Computed values

Within harmonic transition-state theory on optB88-vdW//rev-vdW-DF2, the decomposition of surface-bound SiH4 to surface-bound SiH3 and H on Ru(10-15) with 5.9 coadsorbed Si atoms per nm² (periodic surface cell of 1.35 square nanometres) (remark: the same calculation in rev-vdW-DF2 missed its lab check on clean surfaces' barriers; no saddle was found on the path) is found to have a log10 of the reverse reaction rate per site in s⁻¹ at unit coverages and 300 °C of 5.0 and a log10 of the probability of reaction per surface impingement from the gas at 300 °C of 0.0. Within LAK on r²SCAN geometries, an O atom (bonded to 3 In and 1 Zn; 3.62 Å from the defect) at interstitial H (charge -1; as a hydroxyl; nearest metals Ga at 2.3 Å, In at 2.5 Å, Ga at 2.5 Å, In at 2.6 Å and In at 2.9 Å) in amorphous multicomponent oxide with In, Ga and Zn cations in a mole ratio of 3:2:1 (remark: such values missed their lab check; a learned potential made the glass; metals trap two of the electrons, and in HSE06 such forms are almost never as stable as charge +1; includes a lasting rearrangement of the glass) is found to have a ¹⁷O quadrupole coupling C_Q (eQV_zz/h) of 1.91 MHz. Nitrogen-site selenium in β-silicon nitride (charge state +2, total spin 1/2, N site with CN = 3 (avg. N–Si 1.73 Å), point group ≈ C3h) was studied in r²SCAN on HSE06 geometries, where its spin population summed over all N atoms equals 0.51 electrons, its spin population summed over all Se atoms equals 0.49 electrons and its spin population summed over all Si atoms equals 0.00 electrons. Within r²SCAN+rVV10, the reaction Si-CH3 + H2S → Si-SH + CH4 of one molecule with one Si-CH3 bond in porous organosilicate glass (SiCOH) with a CH3:Si ratio of 2:3 (Si27C18O45H54 model) (one typical bond, r = 1.84 Å, θ(Si–C–X) = 110°/111°/111°, nearest neighbors of attacked Si: 3 O and 1 C, of leaving C: 3 H and 1 Si) (remark: the glass is a bond-switching model) is found to have a ZPE correction to the energy of the reactant complex (relative to the isolated molecule and pristine glass) of 0.05 eV, a zero-point correction to ETS, with the free gas and the empty glass as reference of 0.01 eV and a ΔZPE of reaction (free gas + empty glass → reacted glass + gas-phase by-product) of 0.07 eV. diffusion of Ru along the Rh(111)–TaN(0001) coincidence boundary, with Ta-terminated WC-type TaN (surface cell ratio 16:13, misorientation 13.9°, ε1 = 1.5% and ε2 = 1.5% in TaN) was studied in GGA-PBEsol (remark: the same calculation in r2SCAN missed its lab check; an idealized interface), where its energy of substitutional Ru relative to the lowest-energy Ru configuration there equals 0.00 eV and its energy of the Ru_Rh–v_Rh pair above the most favourable Ru configuration there equals 1.42 eV. An O atom (bonded to 2 In and 2 Ga; 3.83 Å from the defect) at an O vacancy (charge 0; the missing O was bonded to 3 In and 1 Ga; nearest metals Ga at 1.8 Å, In at 2.0 Å, In at 2.0 Å, In at 2.8 Å and In at 3.6 Å) in amorphous InGaO_x (In/Ga = 1/2) was studied in r²SCAN (remark: not checked against measurements; a learned potential made the glass; with the core hole its sign may differ), where its O 1s binding energy shift without final-state effects, relative to the O average in the defect-free film equals 0.30 eV and its initial-state chemical shift of the O 1s XPS binding energy from the same atom's defect-free value equals -0.18 eV. The reaction O-H* + O-Pd(acac)* → (O)2Pd* + Hacac (later ligand exchange; following O-H* + Pd(acac)2 → O-Pd(acac)* + Hacac; the grafted Pd is bonded to one O and one OH of the surface) on amorphous SiO2 with 4.1 OH per nm² (1.45 nm² cell) was studied in transition-state theory on RPBE//r²SCAN+rVV10 (remark: r2SCAN+rVV10 missed its lab check on barriers; may be largely strain; one patch of a glass that a learned potential made; the products lie above the transition state), where its log10 of the rate constant of crossing the barrier in s⁻¹ from the start of the path at 100 °C equals -2.2, its log10 of the rate constant of crossing the barrier in s⁻¹ from the start of the path at 200 °C equals 0.9, its log10 of the rate constant of crossing the barrier in s⁻¹ from the start of the path at 300 °C equals 3.0 and its log10 of the rate constant of crossing the barrier in s⁻¹ from the start of the path at 400 °C equals 4.4. P42/nmc ZrO2 with S replacing 3.12% of the anions (supercell of Zr32O62S2, σij = 0 for all components) was studied in r²SCAN (remark: the same calculation in r2SCAN+rVV10 missed its lab check; the tetragonal cell is distorted, and is tetragonal only on average), where its energy above the polar orthorhombic phase (Pca2_1) equals 34.1 meV per formula unit. The band of the skeletal bend at N bonded to two C, Hf and Si (mixed with the skeletal bend at Si bonded to two C, N and O; one mode per cell) at the reacting site after the step SiMe2(NMe2)2 → SiMe2(NMe2)* + NMe2* on bare monoclinic HfO2(-111) (1.3 nm² cell) was studied in rev-vdW-DF2 (remark: not checked against measurements; the product may have lower forms), where its IIR per cell (E ⊥ surface) equals 3.1 km/mol. Within r²SCAN-D4/SMD//B3LYP-D4, the aqueous reaction H3PO4 + In(OH)2(NHInF(OH)(H2O))(H2O) → P(O)(OH)2(OInF(OH)(H2O)) + In(OH)2(NH2)(H2O) (1 M undissociated species in pure water, implicit solvent only) (remark: checked against only a few measurements) is found to have a reaction free energy at 25 °C of -34.8 kJ mol⁻¹. an isolated slab with 6 metal-atom layers built from bulk ferroelectric Pca21 ZrO2 in the (111) orientation (polar axis c, with 1 × (OH⁻ added on the positive face and H⁺ added on the negative face), doped with 1 Ti for Zr per 46 Å² cell, dopants in the outermost cation layer at the polarization's positive face) was studied in r²SCAN+rVV10 (remark: not checked against measurements; sensitive to the arrangement of H; the k-mesh can miss a band edge), where its IP of the P+ surface equals 6.67 eV, its VBM depth below the vacuum level of the negative polar face equals 6.13 eV, its P+ surface electron affinity equals 3.25 eV, its Eea (negatively polarised face) equals 2.71 eV and its calculated band gap (counting any surface states) equals 3.42 eV. Within ωB97M-V/SMD//B3LYP-D4, the aqueous oxidation of the Si-Ge bond of Si(GeH3)3-GeH3 (a cluster model of SiGe) by peracetic acid with HF (3 further explicit waters, etchant at 1 mol/L, its parts already together, one-step oxidation) (remark: this method missed its lab check) is found to have a free energy of the pre-reaction complex with respect to the isolated reactants at 25 °C of 24.1 kJ mol⁻¹, a ΔG‡ relative to separated reactants for Si-O bond formation, Ge-O bond formation, Si-Ge bond breaking, O-O bond breaking and 3 H transfers, 25 °C of 125.6 kJ mol⁻¹ and a Gibbs free energy of the product complex relative to the separated reactants at 25 °C of -387.3 kJ mol⁻¹. Within PBEsol ΔSCF on HSE06 geometries, an O atom (bonded to 1 Ga at 1.84 Å, 1 Zn at 2.04 Å and 1 In at 2.16 Å; 2.7 Å from the defect's centre; 1.7 Å into the amorphous InGaZnO4 from the interface) at an O vacancy (charge 0; 3.9 Å into the amorphous InGaZnO4 from the interface) in a stack of amorphous Al2O3 film on amorphous InGaZnO4 (remark: atoms' shifts narrowly missed their lab check; one small model of the interface; includes a wider rearrangement of the stack) is found to have an O 1s binding energy shift relative to the average inside the defect-free amorphous InGaZnO4 of 0.10 eV, an initial-state part of ΔEB(O 1s) w.r.t. the mean EB of interior sites in amorphous InGaZnO4 with the defect absent of 0.15 eV and a core-hole relaxation contribution to the O 1s chemical shift vs. the defect-free a-InGaZnO4 interior average of -0.05 eV. Within harmonic transition-state theory on rev-vdW-DF2, conversion of the ring species cyclo[CH2CH2CH2CH2CH2CH]* to cyclo[CH2CH2CH2CH2CHCH]* with release of H* onto Al/Ru-terminated RuAl(110) (remark: this method missed its lab check on barriers) is found to have a log₁₀ of the forward rate constant kf (s⁻¹) at 200 °C of 13.0, a log₁₀ of the forward rate constant kf (s⁻¹) at 300 °C of 13.1, a log₁₀ of the forward rate constant kf (s⁻¹) at 400 °C of 13.1 and a log10 of the reverse reaction rate per site in s⁻¹ at unit coverages and 300 °C of 7.3. Within PBE0-D3(BJ)/SMD//B3LYP-D4, the aqueous oxidation of the Si-Si bond of SiH2(SiH3)-SiH3 (a cluster model of silicon) by HO2⁻ (1 further explicit water, etchant at 1 mol/L, multistep oxidation) (remark: this method missed its lab check; with so few waters the barrier may be far off) is found to have an effective activation Gibbs energy at 25 °C (maximum rise above the lowest preceding minimum, reactants included) of 30.6 kJ mol⁻¹ and a log10 of the pseudo-first-order Eyring rate constant per bond in s⁻¹ at 25 °C and 1 mol/L etchant of 7.4. Within r²SCAN, an O atom (bonded to 3 Ga at 1.86 to 1.87 Å) in amorphous multicomponent oxide with In, Ga and Zn cations in a mole ratio of 1:4:1 (non-defective cell, melt-quench realization 5) (remark: such values missed their lab check; a learned potential made the glass) is found to have a ¹⁷O quadrupole coupling C_Q (eQV_zz/h) of 6.01 MHz and an EFG asymmetry parameter η of 0.35. Within RPBE//rev-vdW-DF2, the reaction H2* → 2 H* on Si-terminated MnP-type RhSi(011) (axes b < a < c) precovered with 15.2 H per nm² (periodic surface cell of 1.58 square nanometres) (remark: not checked against measurements) is found to have a reaction energy for separately adsorbed reactants and products of 0.29 eV. The reaction Sn* + 4 F* + 3 CH3COOH(g) → Sn vacancy + SnF(CH3COO)3(g) + 3 HF(g) at a top Sn atom (originally bonded to 6 F) on SnF4(001) (1.65 nm² cell) was studied in r²SCAN+rVV10 (remark: this method missed its lab check on which materials etch), where its overall ΔE per removed atom equals 3.77 eV. Vacancy-mediated migration of gold in tetragonal Ru2Al3 (I4/mmm) (substituting for Ru, as a complex with a vacant Ru site) was studied in r²SCAN (remark: not checked against measurements; an upper bound; activation energies built on it missed their lab check), where its in-plane migration barrier, (001) plane equals 3.48 eV, its upper limit on the migration energy for diffusion in all three dimensions equals 6.89 eV and its highest transition-state energy among the impurity hops, referenced to the ground-state impurity–vacancy complex equals 2.52 eV. Within rev-vdW-DF2, Al(acac) adsorbed on the (100) surface of Rh (acac: acetylacetonate) (remark: this method missed its lab check) is found to have a formation energy relative to Al(s), CH4(g), H2O(g) and H2(g) of 1.40 eV. Within r²SCAN, a free-standing 4.8 nm thick (110) film of CuAl2 (I4/mcm) (45 atomic layers, both faces Al-terminated and cut 1.35 Å above the next Al layer, 300 K, current along [001], by projection on atomic spheres) is found to have a ballistic conductance projected onto layer 13 from the top (Al), normalised to the total of 2.0 %, a ballistic conductance projected onto layer 14 from the top (Al), normalised to the total of 1.0 %, a ballistic conductance projected onto layer 15 from the top (Cu), normalised to the total of 5.0 %, a ballistic conductance projected onto layer 16 from the top (Al), normalised to the total of 1.0 %, a ballistic conductance projected onto layer 17 from the top (Al), normalised to the total of 2.1 % and a ballistic conductance projected onto layer 18 from the top (Al), normalised to the total of 1.0 %. Within LAK on r²SCAN geometries, an O atom (bonded to 3 In and 1 Zn; 3.92 Å from the defect) at an O vacancy with one H 2.4 Å away (charge -1; as H on metal; the missing O was bonded to 2 In, 1 Ga and 1 Zn; the metals nearest to the vacant site are In at 1.5 Å, In at 1.8 Å, Zn at 2.6 Å, Ga at 2.9 Å and Zn at 3.7 Å) in amorphous multicomponent oxide with In, Ga and Zn cations in a mole ratio of 5:1:3 (remark: such values missed their lab check; a learned potential made the glass; it may ionize in a larger cell; metals trap two of the electrons, and in HSE06 such forms are almost never as stable as charge +1) is found to have a ¹⁷O quadrupole coupling C_Q (eQV_zz/h) of -1.73 MHz. Within HSE06 ΔSCF on r²SCAN geometries, a complex of an oxygen interstitial and yttrium-site hafnium in cubic yttrium oxide (charge -1, on the Y site with 6 O at 2.25 to 2.33 Å, atom: Y with 7 O at 2.24 to 2.46 Å, 2.3 Å from the defect) (remark: such values missed their lab check, which had only other elements) is found to have an Y 3d core-level shift relative to the same site in the perfect crystal of -0.36 eV and a ΔEB(Y 3d) relative to the perfect-crystal Y site average of -0.39 eV. Al–Ti co-doped polar o-phase Hf0.5Zr0.5O2 (Pca2_1) with Al on 6.25% and Ti on 3.12% of cation sites, compensated by vacancies on 1.56% of O sites (stress-free boundary conditions, one quasirandom Zr15Hf14Al2TiO63 simulation cell, whole-cell polarization switching that swaps polar and spacer layers) was studied in r²SCAN (remark: the same calculation in r2SCAN+rVV10 missed its lab check; real films switch at far lower fields), where its intrinsic Ec from the steepest slope of the path (forward) equals 7.5 MV/cm and its homogeneous-switching coercive field from the path's steepest slope, backward equals 5.5 MV/cm.